Compound & Symmetry & Case & experimental value & Functional & Result \\
\hline
Cu2Fe4S7 & C2 & - & - & DFT (r2SCAN) & ρ_calc 3.84 g/cm³; energy relative to the most stable decomposition products 18 meV atom⁻¹; atomization energy per atom 4.15 eV/atom \\
Cs2PdBr6 & Fm-3m & - & - & DFT-PBE & ρ_calc 4.23 g/cm³; energy relative to the most stable decomposition products -47 meV atom⁻¹; atomization energy per atom 2.52 eV/atom \\
ErPtIn & P-62m, no. 189 & - & - & DFT-PBE & ρ_calc 12.21 g/cm³; energy relative to the most stable decomposition products -72 meV atom⁻¹; D(E_F) 0.79 per eV per atom \\
sodium orthoborate & Pmmn, no. 59 & - & - & DFT (r2SCAN) & ρ_calc 2.53 g/cm³; energy relative to the most stable decomposition products 35 meV atom⁻¹; atomization energy per atom 4.67 eV/atom \\
Y3CoAl3Ge2 & P-62m, no. 189 & - & - & DFT (r2SCAN) & ρ_calc 5.31 g/cm³; energy relative to the most stable decomposition products -11 meV atom⁻¹; atomization energy per atom 4.73 eV/atom; D(E_F) 0.27 per eV per atom \\
Ti6WSi & Pm-3, no. 200 & - & - & DFT (r2SCAN) & ρ_calc 6.35 g/cm³; energy relative to the most stable decomposition products 98 meV atom⁻¹; atomization energy per atom 5.27 eV/atom; D(E_F) 0.95 per eV per atom \\
BaSrSnO4 & P4/nmm, no. 129 & - & - & DFT (r2SCAN) & ρ_calc 6.18 g/cm³; energy relative to the most stable decomposition products 6 meV atom⁻¹; atomization energy per atom 5.26 eV/atom \\
Sr2HfZrO6 & I4/m, no. 87 & - & - & DFT (r2SCAN) & ρ_calc 6.51 g/cm³; energy relative to the most stable decomposition products 8 meV atom⁻¹; atomization energy per atom 6.88 eV/atom \\
Fe(OH)F2 & I4_1/amd, no. 141 & - & - & r²SCAN+U & ρ_calc 2.56 g/cm³; energy relative to the most stable decomposition products 31 meV atom⁻¹ \\
AcPtSb & P63/mmc & - & - & r²SCAN+rVV10 & ρ_calc 11.16 g/cm³; atomization energy per atom 5.56 eV/atom; D(E_F) 0.19 per eV per atom \\
rubidium hydroxide & Cmc2_1, no. 36 & - & RbOH (P21/m): density = 3.203 g/cm³ (284 K) & DFT-PBE & ρ_calc 3.39 g/cm³; energy relative to the most stable decomposition products -171 meV atom⁻¹; atomization energy per atom 3.34 eV/atom \\
BaAu4Ge4 & I4/m, no. 87 & without spin polarization & - & DFT (r2SCAN) & ρ_calc 9.74 g/cm³; atomization energy per atom 3.65 eV/atom; D(E_F) 0.358 per eV per atom \\
LiMnFeO3 & C222_1, no. 20 & - & - & r²SCAN+U & ρ_calc 3.90 g/cm³; energy relative to the most stable decomposition products 20 meV atom⁻¹ \\
titanium(III) sulfide & R-3, no. 148 & - & Ti2S3 (phase not stated): density = 3.56 g/cm³ (298 K) & DFT (r2SCAN) & ρ_calc 3.59 g/cm³; energy relative to the most stable decomposition products 20 meV atom⁻¹; atomization energy per atom 5.27 eV/atom; D(E_F) 0.61 per eV per atom \\
Eu2AlTaO6 & Fm-3m, no. 225 & - & - & DFT (r2SCAN) & ρ_calc 8.59 g/cm³; energy relative to the most stable decomposition products -31 meV atom⁻¹; atomization energy per atom 6.63 eV/atom \\
MgCuAgBe3 & R3m, no. 160 & - & - & DFT (r2SCAN) & ρ_calc 5.34 g/cm³; atomization energy per atom 3.38 eV/atom; D(E_F) 0.16 per eV per atom \\
CaZnS2 & P6_3mc, no. 186 & - & - & DFT (r2SCAN) & ρ_calc 3.20 g/cm³; energy relative to the most stable decomposition products 167 meV atom⁻¹; atomization energy per atom 3.92 eV/atom \\
La2Ir3Si5 & Ibam, no. 72 & - & - & DFT (r2SCAN) & ρ_calc 9.39 g/cm³; energy relative to the most stable decomposition products -9 meV atom⁻¹; atomization energy per atom 6.28 eV/atom; D(E_F) 0.36 per eV per atom \\
KTi2H7 & Amm2 & - & - & DFT (r2SCAN) & ρ_calc 2.03 g/cm³; atomization energy per atom 2.97 eV/atom \\
chalcopyrite ZnGeSb2 & I-42d & - & - & DFT (r2SCAN) & ρ_calc 5.57 g/cm³; energy relative to the most stable decomposition products 17 meV atom⁻¹; atomization energy per atom 2.67 eV/atom \\
cesium chromium trichloride & C2/c, no. 15 & - & - & DFT-PBE & ρ_calc 3.21 g/cm³; energy relative to the most stable decomposition products 56 meV atom⁻¹; atomization energy per atom 3.28 eV/atom \\
NaLa2IrO6 & P21/c & - & - & r²SCAN+rVV10 & ρ_calc 7.42 g/cm³; energy relative to the most stable decomposition products -28 meV atom⁻¹; atomization energy per atom 5.99 eV/atom \\
PtAu3 & R-3m & - & - & r²SCAN+rVV10 & ρ_calc 19.64 g/cm³; energy relative to the most stable decomposition products 10 meV atom⁻¹; atomization energy per atom 4.38 eV/atom; D(E_F) 0.36 per eV per atom \\
PrRhBi & Pnma, no. 62 & - & - & DFT-PBE & ρ_calc 10.24 g/cm³; D(E_F) 0.75 per eV per atom \\